Computed values

crystal  symmetry  case  theory  remark  result
FrCu3S2  P-3m1  -  PET-MAD-S 1.6 (machine-learned potential)  doubtful: it relaxed to a cell whose proportions differ from the given one's by over 8%  shear modulus (VRH average) 6.03 GPa; Young's modulus (Voigt–Reuss–Hill average) 15.55 GPa; elastic constant C11 20.44 GPa; elastic constant C12 5.06 GPa; elastic constant C13 10.30 GPa; elastic constant C33 18.84 GPa
TiZr2S6  C2/m, monoclinic  -  vdW-DF2  doubtful  me* 0.99 m0
Föppl-structure LiO  -  -0.5% uniaxial strain along [11-20]  r2SCAN  -  mean lateral strain ε_lat 0.118 %
Li8Po3Te  Pm-3m, cubic  -  r2SCAN+rVV10  -  me* 0.33 m0